Task: estimate the at 1550 nm, r²SCAN carried to HSE06's gap by Miller's rule result for BaO₅Ti₂ (C2, monoclinic).
Answer: maximum SHG coefficient d for all-parallel polarizations at 1550 nm 6.84 pm/V, Kurtz–Perry effective NLO coefficient d_KP at a fundamental wavelength of 1550 nm 3.87 pm/V, nonlinear optical figure of merit d²/n³ for phase matching at 1550 nm 0.18 pm²/V² and highest phase-matchable effective SHG coefficient at 1550 nm 1.29 pm/V